{"compound": "(Zr_MoV_S) pair in suspended monolayer 2H-MoS2", "method": "rev-vdW-DF2", "remark": "not checked against measurements", "Eb (neutral defects, positive = bound) [eV]": 0.26}